First-principles data

Calculations on ScMo₂In₂C₂ (P6₃/mmc) with DFT-r2SCAN yield a shear elastic modulus of 79 GPa and an elastic modulus of 202 GPa.
Calculations on Cu24Al7Sn (I4/mmm) with DFT-r2SCAN yield a shear elastic modulus of 42 GPa and an elastic modulus of 116 GPa.
Calculations on orthorhombic MgB₁₂C₂ with DFT-r2SCAN yield a shear elastic modulus of 227 GPa and an elastic modulus of 514 GPa.
With DFT-r2SCAN, we obtain for GeF₂ (P2₁2₁2₁) a shear elastic modulus of 7 GPa and an elastic modulus of 17 GPa.
With DFT-r2SCAN, we obtain for LaZr₃₅ (P6̄m2) a shear elastic modulus of 38 GPa and an elastic modulus of 100 GPa.
Calculations on SrPmCdF₇ (P1̄) with r2SCAN+rVV10 yield a shear elastic modulus of 42 GPa and an elastic modulus of 111 GPa.
Calculations on Hf₆Os₄Au₃ (I4/mmm) with DFT-r2SCAN yield a shear elastic modulus of 79 GPa and an elastic modulus of 210 GPa.
With DFT-r2SCAN, we obtain for Li3NbO4 (I-42m) a shear elastic modulus of 34 GPa and an elastic modulus of 87 GPa.
With r2SCAN+rVV10, we obtain for Li₅Si₂ (R3̄m) a shear elastic modulus of 38 GPa and an elastic modulus of 87 GPa.
With DFT-r2SCAN, we obtain for Heusler Ru₂HfSn (Fm3̄m) a shear elastic modulus of 123 GPa and an elastic modulus of 310 GPa.
Calculations on SrSi₂S₅ (I4̄2d) with DFT-r2SCAN yield a shear elastic modulus of 17 GPa and an elastic modulus of 45 GPa.
With r2SCAN+rVV10, we obtain for In₂SnSe (I4̄2d) a shear elastic modulus of 17 GPa and an elastic modulus of 45 GPa.
Calculations on LiTlZn₂S₄ (I4̄2m) with r2SCAN+rVV10 yield a shear elastic modulus of 23 GPa and an elastic modulus of 62 GPa.
With DFT-r2SCAN, we obtain for Sr₂Ru₃O₈ (C2/m) a shear elastic modulus of 30 GPa and an elastic modulus of 85 GPa.
Calculations on Ti₃PtN (Pm3̄m) with DFT-r2SCAN yield a shear elastic modulus of 112 GPa and an elastic modulus of 287 GPa.
Calculations on GeAs₂O₇ (R3̄c) with r2SCAN+rVV10 yield a shear elastic modulus of 44 GPa and an elastic modulus of 111 GPa.
With DFT-r2SCAN, we obtain for ScHfCuAl3 (R3m) a shear elastic modulus of 84 GPa and an elastic modulus of 202 GPa.
With DFT-PBEsol, we obtain for TiTaSi₂ (P2₁/m) a shear elastic modulus of 105 GPa and an elastic modulus of 265 GPa.
Calculations on Rh₃S₈ (R3̄) with DFT-r2SCAN yield a shear elastic modulus of 64 GPa and an elastic modulus of 161 GPa.
With r2SCAN+U, we obtain for LiFeVO₄ (Cmcm) a shear elastic modulus of 49 GPa and an elastic modulus of 126 GPa.
Calculations on calcite-type InBO₃ (R3̄c) with DFT-r2SCAN yield a shear elastic modulus of 77 GPa and an elastic modulus of 202 GPa.
With DFT-r2SCAN, we obtain for Ti₃N₄ (Pm3̄m) a shear elastic modulus of 158 GPa and an elastic modulus of 397 GPa.
Calculations on Ti₁₆N₁₅ (P4/mmm) with DFT-r2SCAN yield a shear elastic modulus of 184 GPa and an elastic modulus of 452 GPa.
Calculations on Pb₇PdCr₈O₃₂ (P1) with DFT-r2SCAN yield a shear elastic modulus of 17 GPa and an elastic modulus of 44 GPa.
Calculations on Li3Ni3TaO7 (R3) with r2SCAN+U+rVV10 yield a shear elastic modulus of 92 GPa and an elastic modulus of 229 GPa.
With r2SCAN+rVV10, we obtain for Li₄HgCdSn₂S₈ (P1) a shear elastic modulus of 13 GPa and an elastic modulus of 34 GPa.
With DFT-r2SCAN, we obtain for HfPtSn (F4̄3m) a shear elastic modulus of 73 GPa and an elastic modulus of 190 GPa.
With r2SCAN+rVV10, we obtain for KLiPt₃Zn₂Al₃ (P4/nmm) a shear elastic modulus of 22 GPa and an elastic modulus of 57 GPa.
With DFT-r2SCAN, we obtain for Hf₁₉Os₂₅Ga₁₁ (I4) a shear elastic modulus of 130 GPa and an elastic modulus of 328 GPa.
Calculations on BaSrHfNbO6 (F-43m) with DFT-r2SCAN yield a shear elastic modulus of 96 GPa and an elastic modulus of 245 GPa.
Calculations on K₃TlSnO₂F₄ (Aea2) with r2SCAN+rVV10 yield a shear elastic modulus of 17 GPa and an elastic modulus of 46 GPa.
Calculations on ZnIn₂SiP₄ (I4̄2m) with r2SCAN+rVV10 yield a shear elastic modulus of 43 GPa and an elastic modulus of 109 GPa.